Compound  Symmetry  Theory  Result
SrMnAgP  P4/nmm  DFT (r2SCAN)  mean Bader charge (Sr) 1.40 e; mean Bader charge (Mn) 0.74 e; mean Bader charge (Ag) -0.52 e; mean Bader charge (P) -1.62 e
BaCuAuSn2  I-4m2, No. 119  DFT (r2SCAN)  mean Bader charge (Ba) 1.28 e; mean Bader charge (Cu) -0.20 e; mean Bader charge (Au) -0.92 e; mean Bader charge (Sn) -0.08 e
V6O13  Fmmm, No. 69  r2SCAN+U  mean Bader charge (V) 2.26 e; mean Bader charge (O) -1.04 e
Li8CeS6  R-3, No. 148  DFT (r2SCAN)  mean Bader charge (Li) 0.89 e; mean Bader charge (Ce) 1.97 e; mean Bader charge (S) -1.51 e
Mg5PdAg4  P4/mmm  DFT (r2SCAN)  mean Bader charge (Mg) 1.56 e; mean Bader charge (Pd) -1.82 e; mean Bader charge (Ag) -1.49 e
beta-LiUO2(AsO4)  -  DFT (r2SCAN)  mean Bader charge (Li) 0.92 e; mean Bader charge (U) 3.09 e; mean Bader charge (As) 2.86 e; mean Bader charge (O) -1.15 e
Cu3SnS4  P-43m, No. 215  DFT (r2SCAN)  mean Bader charge (Cu) 0.59 e; mean Bader charge (Sn) 1.52 e; mean Bader charge (S) -0.82 e
SrRh6Si3As  P-6m2, No. 187  DFT (r2SCAN)  mean Bader charge (Sr) 1.35 e; mean Bader charge (Rh) -0.52 e; mean Bader charge (Si) 0.54 e; mean Bader charge (As) 0.15 e
CeIrSi2  Cmcm  DFT (r2SCAN)  mean Bader charge (Ce) 1.56 e; mean Bader charge (Ir) -2.18 e; mean Bader charge (Si) 0.31 e
Rb4AgAuBi2  C2/m, No. 12  r2SCAN+rVV10  mean Bader charge (Rb) 0.72 e; mean Bader charge (Ag) -0.32 e; mean Bader charge (Au) -0.73 e; mean Bader charge (Bi) -0.92 e
ScV5Si5  C2/m, No. 12  DFT (r2SCAN)  mean Bader charge (Sc) 1.47 e; mean Bader charge (V) 0.81 e; mean Bader charge (Si) -1.10 e
NaLiIn2Te4  I-4, No. 82  r2SCAN+rVV10  mean Bader charge (Na) 0.83 e; mean Bader charge (Li) 0.88 e; mean Bader charge (In) 0.86 e; mean Bader charge (Te) -0.86 e